Simulation summary

Pd3CuIn2 (P4/mmm, tetragonal) was studied in DFT (r2SCAN), where its theoretical band gap equals 0.00 eV.
Fr5CuO2Te (P4/mmm, tetragonal) (-1% biaxial strain in the (110) plane) was studied in hybrid DFT (HSE06), where its theoretical band gap equals 1.49 eV.
NiAs-type AuSn (+1% uniaxial strain along [0001], other dimensions held) was studied in HSE12, where its theoretical band gap equals 0.00 eV. Experimentally, unstrained AuSn (B8_1, P63/mmc) has a band gap of 0 eV (a metal, no gap).
Within hybrid DFT (HSE06), beta-WB (Cmcm) (+2.4% uniaxial strain along [010]) is found to have a theoretical band gap of 0.00 eV. Measurements on unstrained WB (β, orthorhombic Bf CrB-type, Cmcm) find a band gap of 0 eV (metallic, no gap).
Within hybrid DFT (HSE06), Ru2Al3 (I4/mmm, tetragonal) (-4.5% biaxial strain in the (110) plane) is found to have a theoretical band gap of 0.00 eV.
LiCa2Mg3Au6 (Cmmm, orthorhombic) was studied in DFT-LDA, where its theoretical band gap equals 0.00 eV.
Within LDA+U+SOC, MoCl3 (R-3c) is found to have a theoretical band gap of 0.22 eV.
Y2Ga2AlSb5 (R3m, rhombohedral) was studied in LC-ωPBE, where its theoretical band gap equals 5.14 eV.